First-principles data

formula, symmetry, case, theory, remark, conduction-band effective mass [mₑ]
InGaTe₂, P6₃mc, "nanosheet, 1 monolayer", r²SCAN+D3(BJ)-ATM, doubtful, 0.30
CsRb₃Ga₄S₈, C2, -, PBE+D3, -, 0.32
Sn₄S₅Se₃, Pm, -, PBE+D3(BJ)+SOC, doubtful, 0.34
ScSb3Se2Te4, Pm, "sheet, 1 layer", rev-vdW-DF2, -, 0.16